Simulation summary

1. CaPt2In7 [I4/mmm, no. 139]: DFT (r2SCAN) plasma frequency 5.47 eV, rms Fermi velocity 9.26 ×10⁵ m/s, resistivity times mean free path 15.8 ×10⁻¹⁶ Ω m², lowest plasma frequency 4.79 eV, highest plasma frequency 5.79 eV, resistivity times mean free path along best axis 14.2 ×10⁻¹⁶ Ω m²
2. TaPt9Sn2 [P4/mmm, no. 123]: DFT (r2SCAN) plasma frequency 2.31 eV, rms Fermi velocity 3.34 ×10⁵ m/s, resistivity times mean free path 32.5 ×10⁻¹⁶ Ω m², lowest plasma frequency 1.99 eV, highest plasma frequency 2.45 eV, resistivity times mean free path along best axis 29.9 ×10⁻¹⁶ Ω m²
3. AcFeCoB2 [I-4m2]: DFT (r2SCAN) plasma frequency 2.41 eV, rms Fermi velocity 2.92 ×10⁵ m/s, resistivity times mean free path 28.5 ×10⁻¹⁶ Ω m², lowest plasma frequency 2.34 eV, highest plasma frequency 2.53 eV, resistivity times mean free path along best axis 27.6 ×10⁻¹⁶ Ω m²
4. Ca8CuSn2 [C2/m, no. 12]: DFT (r2SCAN) plasma frequency 2.14 eV, rms Fermi velocity 3.42 ×10⁵ m/s, resistivity times mean free path 38.7 ×10⁻¹⁶ Ω m², lowest plasma frequency 1.56 eV, highest plasma frequency 2.67 eV, resistivity times mean free path along best axis 25.0 ×10⁻¹⁶ Ω m²
5. ScCu2Al2 [I4/mmm, no. 139]: DFT (r2SCAN) plasma frequency 6.20 eV, rms Fermi velocity 7.01 ×10⁵ m/s, resistivity times mean free path 9.26 ×10⁻¹⁶ Ω m², lowest plasma frequency 5.80 eV, highest plasma frequency 6.40 eV, resistivity times mean free path along best axis 8.62 ×10⁻¹⁶ Ω m²
6. Li2PdBr5 [Cmcm, no. 63]: r2SCAN+rVV10 plasma frequency 2.37 eV, rms Fermi velocity 8.49 ×10⁵ m/s, resistivity times mean free path 74.0 ×10⁻¹⁶ Ω m², lowest plasma frequency 0.16 eV, highest plasma frequency 4.08 eV, resistivity times mean free path along best axis 25.0 ×10⁻¹⁶ Ω m²
7. Au8Zn3 [C2/m]: DFT (r2SCAN) plasma frequency 7.33 eV, rms Fermi velocity 12.0 ×10⁵ m/s, resistivity times mean free path 11.3 ×10⁻¹⁶ Ω m², lowest plasma frequency 6.94 eV, highest plasma frequency 7.96 eV, resistivity times mean free path along best axis 9.75 ×10⁻¹⁶ Ω m²
8. Ag7SnTe6 [R3, no. 146]: r2SCAN+rVV10 plasma frequency 2.46 eV, rms Fermi velocity 3.70 ×10⁵ m/s, resistivity times mean free path 32.5 ×10⁻¹⁶ Ω m², lowest plasma frequency 1.80 eV, highest plasma frequency 2.73 eV, resistivity times mean free path along best axis 27.2 ×10⁻¹⁶ Ω m²